First-principles data

the reaction Si2H6* → SiH3SiH2* + H* on Rh(211) precovered with 1.7 acac per nm², 1.78 nm² cell, acac: acetylacetonate | harmonic transition-state theory on optB88-vdW//rev-vdW-DF2 (remark: the same calculation in rev-vdW-DF2 missed its lab check on clean surfaces' barriers; it may split as it lands; only an estimate, as no saddle converged) | base-10 logarithm of the forward reaction rate constant in s⁻¹ at 200 °C: -7.5 | base-10 logarithm of the forward reaction rate constant in s⁻¹ at 300 °C: -4.1 | base-10 logarithm of the forward reaction rate constant in s⁻¹ at 400 °C: -1.7
the reaction Mo(CH2CHCH2)Cp(CO)2* → Mo(cyclo[CCHCHCHCH])(CH2CHCH2)(CO)2* + H* on Mo(110) precovered with 9.1 CO per nm², 1.75 nm² cell | harmonic transition-state theory on rev-vdW-DF2 (remark: this method missed its lab check on clean surfaces' barriers; the barrier may be far too high, as the path may not begin at the reactant's lowest pose; may be too fast, as any rise to the separated fragments isn't counted) | base-10 logarithm of the forward reaction rate constant in s⁻¹ at 200 °C: -9.1 | base-10 logarithm of the forward reaction rate constant in s⁻¹ at 300 °C: -5.1 | base-10 logarithm of the forward reaction rate constant in s⁻¹ at 400 °C: -2.2
elementary step Ir(hfac)* → Ir* + hfac* on the Ir(100) surface, hfac: hexafluoroacetylacetonate | harmonic transition-state theory on RPBE//rev-vdW-DF2 (remark: an earlier saddle may be higher; no saddle was found on the path) | base-10 logarithm of the forward reaction rate constant in s⁻¹ at 200 °C: 6.8 | base-10 logarithm of the forward reaction rate constant in s⁻¹ at 300 °C: 8.1 | base-10 logarithm of the forward reaction rate constant in s⁻¹ at 400 °C: 9.1 | log10 of the backward rate constant in site⁻¹ s⁻¹ at 300 °C and unit coverages: 5.0
reaction Ru(CH2CHCH2)2(cod)* → Ru(CH2CHCH2)(CH2CHCH)(cod)* + H* on Ru(0001) precovered with 7.5 NH per nm², 1.59 nm² cell, cod: 1,5-cyclooctadiene | harmonic transition-state theory on optB88-vdW//rev-vdW-DF2 (remark: the same calculation in rev-vdW-DF2 missed its lab check on clean surfaces' barriers; the layer has a lower arrangement that the search missed; may be too fast, as any rise to the separated fragments isn't counted) | base-10 logarithm of the forward reaction rate constant in s⁻¹ at 200 °C: 9.8 | base-10 logarithm of the forward reaction rate constant in s⁻¹ at 300 °C: 10.3 | base-10 logarithm of the forward reaction rate constant in s⁻¹ at 400 °C: 10.7